First-principles data

ordered MoVS1.5Te2.5 [P3m1] | r2SCAN+rVV10 | calculated band gap: 0.0 eV
SbAs [Pmma], Pmma site ordering, fraction of unlike pairs = 33% | HSE06+D3(BJ) (remark: doubtful) | electronic density of states near the Fermi level (within about 0.4 eV): 0.132 states/eV per atom
Bi12TiO20 [I23] | DFT-HSE06 | enthalpy of formation: -1.4 eV atom⁻¹
ordered TaSnS3.5Se0.5 [P3m1], at 2 gigapascals | HSE06+D3(BJ) | electronic density of states near the Fermi level (within about 0.4 eV): 0.228 states/eV per atom
ordered Ga0.875Al0.125N [Cm], at 6 gigapascals | mBJ | effective mass of electrons: 0.26 m_0
FeNi [P4/mmm], using the FePt cell parameters | DFT-PBEsol | avg. NN distance rNN: 2.657 Å | average distance from the Ni site to its 12 nearest neighbors: 2.667 Å
Ca2CrO3Br [P4/nmm] | HSE12 (remark: not the ground state) | effective mass of electrons: 1.89 m_0
NaLaIn2I6 [R3] | PET-OMat-S (machine-learned potential) | elastic constant C44: 4.78 GPa | ν (Hill average): 0.343 | vL (polycrystal): 1.981 km s⁻¹ | shear sound speed (polycrystalline): 0.968 km s⁻¹ | Debye temperature from elastic wave velocities: 89.80 K